DFT results

formula  space group  system  method  remark  result
Mn2CoS2O4  Cm  -  rVV10  -  density of states within about 0.2 eV of the Fermi level 0.419 states/eV per atom; largest spin moment on one atom 2.596 μB
RhNiP  P4/nmm, tetragonal  -  HSEsol  -  density of states within about 0.2 eV of the Fermi level 0.083 states/eV per atom
Fe3Ir2Ni5  P3m1, trigonal  -  r2SCAN meta-GGA  -  density of states within about 0.2 eV of the Fermi level 1.140 states/eV per atom; spin polarisation near the Fermi level -50.71 %; largest spin moment on one atom 2.852 μB
Sn5C3Ge2  P3m1, trigonal  -  DFT (PBEsol)  -  density of states within about 0.2 eV of the Fermi level 0.170 states/eV per atom
TiPdAl  P6_3/mmc, hexagonal  -  SG4  -  density of states within about 0.2 eV of the Fermi level 0.728 states/eV per atom
Ag2PdSn  P2_1/m, monoclinic  +1.5% shear strain between [010] and [100]  DFT (PBEsol)  -  density of states within about 0.2 eV of the Fermi level 0.352 states/eV per atom; energy relative to the unstrained cell 0.152 meV/atom; shear stress 0.185 GPa
SrBaNb2O6  P4/mmm, tetragonal  -  DFT (PBEsol)  -  density of states within about 0.2 eV of the Fermi level 0.249 states/eV per atom
D0a MoNi3  -  +2.4% biaxial strain in the (001) plane, other dimensions held  r2SCAN meta-GGA  -  density of states within about 0.2 eV of the Fermi level 0.806 states/eV per atom; energy relative to the unstrained cell 22.55 meV/atom; mean in-plane stress, positive in tension 12.26 GPa
Cu3In2Sn3  R-3m, rhombohedral  on the lattice of Ag3In2Sn3  MS0  doubtful  density of states within about 0.2 eV of the Fermi level 0.357 states/eV per atom
RuPtPdCu  F-43m, cubic  -  r2SCAN meta-GGA  -  density of states within about 0.2 eV of the Fermi level 0.701 states/eV per atom; mean Fermi velocity 2.877 10⁵ m/s; spin polarisation near the Fermi level -36.72 %; largest spin moment on one atom 2.247 μB
MnPt2Ni3  Pmmm  at 4 GPa  DFT (PBEsol)  -  density of states within about 0.2 eV of the Fermi level 1.576 states/eV per atom; spin polarisation near the Fermi level 9.14 %; largest spin moment on one atom 2.962 μB
Ni2Cu2InSb  P-6m2  -  WC  -  density of states within about 0.2 eV of the Fermi level 0.259 states/eV per atom